| Crystal | Space group | Case | Functional | Remark | Result | experimental value |
|---|---|---|---|---|---|---|
| ReS₄W | P6̄m2 | at a pressure of 2 GPa | r2SCAN+rVV10 | - | electronic density of states near the Fermi level (within about 0.2 eV) 0.561 states/eV per atom | - |
| C₂NbV | R3̄m | - | LAK | - | electronic density of states near the Fermi level (within about 0.2 eV) 0.413 states/eV per atom; avg. Fermi velocity v_F 5.006 10⁵ m/s | - |
| PdPb2 | I4/mcm | +1% biaxial strain in the (001) plane | DFT-r2SCAN | - | electronic density of states near the Fermi level (within about 0.2 eV) 0.482 states/eV per atom; E(ε) − E(0) 1.576 meV per atom; avg. in-plane stress (+ = tension) 1.095 GPa | - |
| Al₃CoIrPt | P4mm | - | DFT (LDA) | - | electronic density of states near the Fermi level (within about 0.2 eV) 0.385 states/eV per atom | - |
| α-cobalt metal | P6₃/mmc | - | DFT (LDA) | - | electronic density of states near the Fermi level (within about 0.2 eV) 0.942 states/eV per atom; spin polarization near the Fermi level -46.97 %; largest local magnetic moment (spin contribution) 1.561 Bohr magnetons | ordered moment = 1.72 μB (for Co, 0 K, neutron diffraction) |
| CNTaZr | P3m1 | -0.5% isotropic strain within the (0001) plane | r2SCAN+rVV10 | - | electronic density of states near the Fermi level (within about 0.2 eV) 0.203 states/eV per atom; avg. Fermi velocity v_F 5.440 10⁵ m/s | - |
| AsCl₂Cu₃P₂ | Fmm2 | at a pressure of 3 GPa | DFT-PBE | - | electronic density of states near the Fermi level (within about 0.2 eV) 0.370 states/eV per atom | - |
| LiMg | P6̄m2 | +0.75% isotropic strain within the (101̄0) plane | DFT-PBE | - | electronic density of states near the Fermi level (within about 0.2 eV) 0.484 states/eV per atom; avg. Fermi velocity v_F 8.249 10⁵ m/s; E(ε) − E(0) 0.231 meV per atom; avg. in-plane stress (+ = tension) 0.281 GPa | - |
| RhCo | P-6m2 | - | DFT (LDA) | - | electronic density of states near the Fermi level (within about 0.2 eV) 1.412 states/eV per atom; avg. Fermi velocity v_F 3.053 10⁵ m/s; spin polarization near the Fermi level 1.64 %; largest local magnetic moment (spin contribution) 1.801 Bohr magnetons | - |
| FeSn₂W | P2₁ | +0.8% isotropic strain within the (010) plane | DFT-PBEsol | - | electronic density of states near the Fermi level (within about 0.2 eV) 0.776 states/eV per atom; spin polarization near the Fermi level -51.92 %; largest local magnetic moment (spin contribution) 2.120 Bohr magnetons; E(ε) − E(0) 1.748 meV per atom; avg. in-plane stress (+ = tension) 1.777 GPa | - |
| CHfNSi | P4/mmm | - | DFT-r2SCAN | - | electronic density of states near the Fermi level (within about 0.2 eV) 0.259 states/eV per atom; avg. Fermi velocity v_F 8.736 10⁵ m/s | - |
| Bi2RuFeO6 | R3 | +1.6% uniaxial strain along [0001], other dimensions held | DFT-r2SCAN | - | electronic density of states near the Fermi level (within about 0.2 eV) 0.362 states/eV per atom; spin polarization near the Fermi level -99.99 %; largest local magnetic moment (spin contribution) 3.933 Bohr magnetons; E(ε) − E(0) 0.914 meV per atom; σ_uniaxial (tensile > 0) 1.921 GPa | - |
| Au₂CuIn | P4/mmm | +1% isotropic strain within the (001) plane | DFT-PBEsol | - | electronic density of states near the Fermi level (within about 0.2 eV) 0.300 states/eV per atom; avg. Fermi velocity v_F 11.26 10⁵ m/s | - |
| antiperovskite CCo₃Zn | - | - | DFT-PBEsol | - | electronic density of states near the Fermi level (within about 0.2 eV) 0.826 states/eV per atom; spin polarization near the Fermi level -53.71 %; largest local magnetic moment (spin contribution) 0.364 Bohr magnetons | - |
| BrNNb | P3m1 | - | PBE+D3(BJ) | - | electronic density of states near the Fermi level (within about 0.2 eV) 1.088 states/eV per atom | - |
| MgZn5Sb4 | P-42m | at 4.5 GPa | DFT-r2SCAN | doubtful | electronic density of states near the Fermi level (within about 0.2 eV) 0.140 states/eV per atom | - |
| ordered Sn₀.₅Ge₀.₅ | R3̄m | - | DFT-PBEsol | - | electronic density of states near the Fermi level (within about 0.2 eV) 0.181 states/eV per atom; avg. Fermi velocity v_F 5.179 10⁵ m/s | - |
| AlMgSi | P4/nmm | - | DFT-PBE | - | electronic density of states near the Fermi level (within about 0.2 eV) 0.346 states/eV per atom | - |
| rock-salt CdTe | Fm-3m | -1.5% uniaxial strain along [110] | DFT-PBEsol | - | electronic density of states near the Fermi level (within about 0.2 eV) 0.433 states/eV per atom; avg. Fermi velocity v_F 5.812 10⁵ m/s; E(ε) − E(0) 0.949 meV per atom; σ_uniaxial (tensile > 0) -0.749 GPa | - |
| LiPdIn2 | Fm-3m | - | DFT-PBE | - | electronic density of states near the Fermi level (within about 0.2 eV) 0.278 states/eV per atom; avg. Fermi velocity v_F 10.41 10⁵ m/s; Hill shear modulus 26.30 GPa; Young's modulus (Voigt–Reuss–Hill average) 69.85 GPa; stiffness matrix element C11 81.90 GPa; stiffness matrix element C12 60.68 GPa | - |
| HfSe₂TaTe₂ | - | 2D slab | DFT-PBEsol | - | electronic density of states near the Fermi level (within about 0.2 eV) 0.463 states/eV per atom | - |
| Cl₆IrRu | - | 2D slab, uniaxial strain of +2% parallel to the shortest primitive vector, no Poisson relaxation | DFT-PBEsol | - | electronic density of states near the Fermi level (within about 0.2 eV) 0.885 states/eV per atom; spin polarization near the Fermi level -91.97 %; largest local magnetic moment (spin contribution) 0.638 Bohr magnetons; E(ε) − E(0) 0.838 meV per atom; uniaxial stress as force per unit width (positive for tension) 0.642 N/m | - |
| NiPtRu₂ | P4mm | +2.4% isotropic strain within the (001) plane | DFT-PBEsol | - | electronic density of states near the Fermi level (within about 0.2 eV) 1.293 states/eV per atom; avg. Fermi velocity v_F 3.536 10⁵ m/s; E(ε) − E(0) 18.01 meV per atom; avg. in-plane stress (+ = tension) 8.966 GPa | - |
| CrMo₂N₄V | P6̄m2 | sheared by +3.6% between the [112̄0] and [0001] axes | WC | - | electronic density of states near the Fermi level (within about 0.2 eV) 0.466 states/eV per atom | - |